Calculated properties

In4PAs3 (space group P3m1), neutral In-on-As antisite (site 1 of 3), 32-atom cell, from the pure elements | PBE+D3(BJ) (remark: doubtful: it includes the strain energy of another functional's geometry) | formation energy: 1.79 eV
α-AlF3 (space group R-3c), neutral aluminum vacancy defect (Vac_Al), 32-atom supercell, Al-rich conditions | GGA-PBE | formation energy: 17.66 eV
TiTaAl2 intermetallic (space group Pmmm), neutral titanium vacancy defect (Vac_Ti), pure-element reservoirs, 32-atom supercell | PET-OMat-S (machine-learned potential) | formation energy: 1.91 eV
yttrium copper telluride (YCu3Te3) (space group R-3), neutral yttrium vacancy defect (Vac_Y), pure-element reservoirs, 28-atom supercell | r2SCAN meta-GGA (remark: doubtful: it includes the strain energy of another functional's geometry) | formation energy: 3.71 eV